HSE06-D3(BJ)//r2SCAN+rVV10 run on hydrogen-terminated 4H-SiC(000-1) surface, reaction CH3(g) + H* → CH4(g) (abstraction by a radical) at a surface C atom, surface cell area 0.98 nm² (remark: r2SCAN+rVV10 missed its lab check on barriers) finished: surface reaction barrier from the adsorbed reactant, E_act = 0.31 eV, ETS − E(separated reactants) = 0.17 eV, energy barrier of the reverse surface reaction, from adsorbed products = 0.63 eV, overall reaction barrier, maximum energy rise from any state to a subsequent state, including product desorption = 0.31 eV
r2SCAN+rVV10 run on bare TiN(100), reaction [C6H5S]* + Ru(EtCp)2 → EtCp* + [C6H5S]Ru(EtCp) (Ru(EtCp)2 = bis(ethylcyclopentadienyl)ruthenium) at a full inhibitor layer of benzenethiol (bound by PhSH → C6H5S* + ½ H2; 2.8 per nm²), less one molecule per cell,, 1.78 nm² cell (remark: not checked against measurements; a lower path may exist; from a constrained structure, not a true saddle; its electronic state is in doubt) finished: ETS − EIS, with the adsorbed state as initial state (IS) = 3.20 eV
HSE06-D3(BJ)//r2SCAN+rVV10 run on pristine monoclinic HfO2(001), etch step *HfCl + HCl(g) → *HfCl-Cl + H (on 1 O) (HCl splitting its H-Cl bond; once the site has reacted with 1 HCl), surface unit cell of 1.06 nm² (remark: not checked against measurements; the surface is metastable, as it has a lower form) finished: forward activation barrier starting from the adsorbed reactant = 0.09 eV, ETS − E_separated reactants = -0.21 eV, reverse reaction barrier = 0.91 eV, overall activation barrier (maximum energy increase from any state to a subsequent one) = 0.09 eV
HSE06-D3(BJ)//r2SCAN+rVV10 with a CCSD(T) cluster correction run on Si(111), with one H on each top Si atom, etch step (*Si)SiHCl2 + HCl(g) → *SiH + SiHCl3(g) (HCl breaking the last Si-Si back bond), 1.15 nm² cell (remark: r2SCAN+rVV10 missed its lab check on barriers) finished: E(TS) − E(adsorbed reactants) = 1.87 eV, energy of the transition state with respect to the infinitely separated reactants = 1.67 eV, backward activation energy Ea,b (adsorbed products as reference) = 2.49 eV, effective barrier (largest energy rise from an earlier to a later state along the pathway, including desorption) = 1.87 eV